Mo(110)-(2×1)-O (θ = 1/2, 3-fold hollow sites), surface Mo atom (bonded to H, O and 10 Mo, and to C of the adsorbate; 1.1 Å below the adsorbate-free surface's top heavy atom) beside reacted imidazole (split into C3H3N2 (on Mo) and H (on Mo)), adsorbed at an areal density of 0.89/nm² by RPBE ΔSCF on r2SCAN+rVV10 geometries (remark: its lab check passed, but had no case like this; other products may be lower) → core-level Mo 3d5/2 binding energy (from the Fermi level, calibrated to one measured line) 228.02 eV, core-level Mo 3d5/2 binding-energy shift (relative to the substrate's own line) 0.12 eV